Simulation summary

With DFT-r2SCAN, we obtain for SrHo₂Te₃ in P6₃/mmc a formation energy of -1.65 eV atom⁻¹.
Calculations on Re₂SiO₆ in P3̄1m with DFT-PBEsol yield a formation energy of -1.96 eV atom⁻¹.
Calculations on PdCu₅Zn₆ in P3̄m1 with DFT-r2SCAN yield a formation energy of -0.18 eV atom⁻¹.
Calculations on Cu₄TeS₃ in I4̄2m with r²SCAN+rVV10 yield a formation energy of -0.22 eV atom⁻¹.
Calculations on CuZn10Mn13Te24 in C222 with r²SCAN+rVV10 yield a formation energy of -0.50 eV atom⁻¹.
With DFT-r2SCAN, we obtain for BaSr₂GaO₄F in I4/mcm a formation energy of -3.05 eV atom⁻¹.
Calculations on Nb2S3I4 in C2 with r²SCAN+D4 yield a formation energy of -0.66 eV atom⁻¹.
With DFT-HSE06, we obtain for KBaBiUO₇ in Imma a formation energy of -2.33 eV atom⁻¹.